NaGaGeSe3S (P1) was studied in r²SCAN, where its mean electronic relative permittivity equals 5.160 and its long-wavelength refractive index (mean over directions) equals 2.272.

Within LDA, SrAg2S2 (I41/amd) is found to have a theoretical smallest direct gap of 1.994 eV.